Computed values

ordered BeSe₀.₅S₀.₅ (I4̄2d), V(S) by DD-RSH-CAM (remark: further charges may be stable) -> transition level above valence band (+2/+1) 2.32 eV, transition level below conduction band (+2/+1) 1.90 eV, transition level above valence band (+1/0) 2.38 eV, transition level below conduction band (+1/0) 1.84 eV
La₃P₂Te (P3̄m1), (101̄0) surface plane, terminated by half a plane of LaTe, with LaP beneath by r2SCAN+rVV10 -> work function 2.96 eV
Sr₂BaO₃ (P3̄m1) by r2SCAN with HSE06 band edges (remark: only lower bounds) -> p type limit above valence band 0.42 eV, n type limit below conduction band -0.17 eV
Al₄BaS₇ (Pmn2₁), Al(S), 4b site (0.25, 0.17, 0.03), under growth conditions most favorable to the defect by r2SCAN with HSE06 band edges (remark: further charges may be stable) -> formation energy with Fermi level in mid gap 2.80 eV
SiC, B migration by the vacancy mechanism, 3C, on C's site, paired with a vacancy of C, charge +1 by CCSD(T) embedded in RPA+ (remark: The region's orbitals weren't clearly set apart from the rest in both structures, so the two regions may not be alike; this method missed its lab check) -> migration barrier (in all three dimensions) 5.49 eV
grossite (monocalcium dialuminate), N(O), Wyckoff site 8f, x = 0.19, y = 0.44, z = 0.08 by r2SCAN with HSE06 band edges -> transition level above valence band (0/-1) 2.37 eV, transition level below conduction band (0/-1) 3.46 eV
GaZn₂O₂N (Cmc2₁), Hᵢ, at the chemical potential limit most favorable to the defect by r2SCAN with HSE06 band edges -> formation energy with Fermi level in mid gap 0.55 eV
thorium titanate (C2/c), (311̄) surface plane, terminated by 2 O, with O beneath, from the bulk band edges by r²SCAN -> electron affinity 3.44 eV
monoclinic gallium sesquioxide, S(O) by HSE -> transition level above valence band (+2/0) 1.55 eV, transition level below conduction band (+2/0) 2.63 eV
Ba19In9N9 (C2/m), (100) surface, ending in half a plane of Ba over BaIn3 by r2SCAN+rVV10 -> outer atoms move out from slab middle (Ba) -0.02 Å
C₂H₈Br₃CuNO (P1̄), (011) surface plane, terminated by 2 H, with 2 H and C beneath, from the bulk band edges by HSE -> ionization energy 6.41 eV
monoclinic copper(II) niobate (P2₁/c), (010) surface plane, terminated by half a plane of Cu, with O, O, Nb, O, O, Nb, O, O and Cu beneath, from the bulk band edges by HSE -> ionization energy 8.05 eV
GaNb₃C (Cmcm), single aluminum impurity atom by r²SCAN (remark: it replaces Ga) -> heat of solution at saturation 0.05 eV, change of volume 0.6 Å³ per solute atom
Ga3InN4 (Cm), dysprosium-on-indium substitution, in equilibrium with the phases into which the crystal would decompose by r2SCAN with HSE06 band edges -> formation energy with Fermi level at valence band top (charge 0) 1.19 eV
CuAu-I ordered InGaAs2 (P-4m2), Si on In's site next to a vacancy of In, an ordered alloy by HSE (remark: v_In can rearrange into a lower defect) -> binding energy (positive if they attract) (Si_In(+1) + v_In(-1) → Si_In–v_In(0)) 0.29 eV, binding energy (positive if they attract) (Si_In(+1) + v_In(-2) → Si_In–v_In(-1)) 0.59 eV, binding energy (positive if they attract) (Si_In(+1) + v_In(-2) + e⁻ → Si_In–v_In(-2)) 0.74 eV
sphalerite-type cadmium(II) telluride, Hᵢ–Cl(Te) complex by HSE -> binding energy (positive if they attract) (Cl_Te(+1) + H_i(+1) → Cl_Te–H_i(+2)) -0.30 eV, binding energy (positive if they attract) (Cl_Te(+1) + H_i(-1) → Cl_Te–H_i(0)) 1.16 eV
Ga₂Cu₄TiSc (P4/mmm), (101) surface plane, Cu-terminated, with Cu and 2 Ga beneath by r²SCAN -> work function 3.91 eV
TaScCa₂N₄ (P2/m), (111) surface plane, terminated by 2 N, with Ca₂ScTa beneath by r²SCAN -> tensile surface stress averaged over directions 1.8 N/m
Ga₂CaAs₂ (P6₃/mmc), Te(As) by r2SCAN with HSE06 band edges (remark: further charges may be stable) -> transition level above valence band (+1/-1) 0.43 eV, transition level below conduction band (+1/-1) 0.05 eV
tetragonal zirconium(IV) oxide, Ni(Zr) by DD-RSH-CAM -> zero phonon line (electron capture at charge -1) 4.66 eV, relaxation energy (electron capture at charge -1) 1.49 eV, mean phonon energy (electron capture at charge -1) 67 meV, lower bound on the Huang Rhys factor (electron capture at charge -1) 22.2, classical barrier to nonradiative capture (electron capture at charge -1) 1.67 eV, emission peak if radiative (electron capture at charge -1) 3.16 eV
CdSiN₂ (I4̄2d), (101) surface plane, terminated by half a plane of N, with Cd beneath, from the bulk band edges by r²SCAN -> electron affinity 2.86 eV
RhEr₂Si₃ (P6₃/mmc), neutral V(Si), μ_Si at the Si-rich limit by r²SCAN -> unrelaxed formation energy 2.72 eV, change of net moment without 4f moments 0.0 μB
Ni₂SrSb₂ (I4/mmm), (101) surface plane, terminated by half a plane of Sr, with Ni beneath by r²SCAN -> work function 2.65 eV
K₃P₆N₁₁ (P4₁32), Liᵢ, at the chemical potentials of the host's decomposition phases by r2SCAN with HSE06 band edges (remark: further charges may be stable) -> formation energy with Fermi level in mid gap 1.71 eV
In₂Ba₄Te₂Se₅ (P4/mbm), Te(Se), Wyckoff site 8k, x = 0.34, y = 0.84, z = 0.2 by r2SCAN+rVV10 with HSE06 band edges (remark: further charges may be stable) -> unpaired electrons (charge +1) 1, unpaired electrons (charge 0) 0.00
AgPd₂Ca₂ (Immm), (101) surface plane, terminated by half a plane of Ag, with Ca beneath by r²SCAN -> outer atoms move out from slab middle (Ag) -0.22 Å
AgGaS₁.₂₅Se₀.₇₅ (I4̄2d), random solid solution by HSE -> theoretical band gap with spin-orbit coupling 1.84 eV, theoretical gap bowing 0.29 eV
NbLi₄KO₅ (P1̄), Ti(Nb) by r2SCAN with HSE06 band edges -> unpaired electrons (charge +2) 1, unpaired electrons (charge +1) 0.00, unpaired electrons (charge 0) 1, unpaired electrons (charge -1) 0.00
CdZn3Se4 (P-43m), interstitial Zn, in the growth that favours it most by r2SCAN with HSE06 band edges (remark: further charges may be stable) -> formation energy with Fermi level in mid gap 1.23 eV
RhSbP (P2₁/c), (010) surface plane, SbP-terminated, with Rh beneath by r²SCAN -> surface energy 1.22 J/m2
La₄Ge₃S₁₂ (R3c) by r²SCAN -> volume 23.8 Å³/atom
orthorhombic lanthanum orthotantalate, V(La) by HSE (remark: The perfect crystal gains by a distortion that a defect or a carrier set off in the larger supercell, so it is probably unstable at 0 K, and these numbers are for the undistorted form) -> transition level above valence band (+3/+2) 0.57 eV, transition level below conduction band (+3/+2) 4.39 eV, transition level above valence band (+2/+1) 1.42 eV, transition level below conduction band (+2/+1) 3.54 eV, transition level above valence band (+1/-3) 1.54 eV, transition level below conduction band (+1/-3) 3.43 eV